- indium aluminum phosphide (InAlP2) (P-4m2, #115), Br_{P} defect: HSE shortest Br–Al separation, defect charge +2 2.69 Å, off-center displacement of Br (charge state +2) 0.02 Å, shortest Br–Al separation, defect charge 0 2.46 Å, off-center displacement of Br (charge state 0) 0.95 Å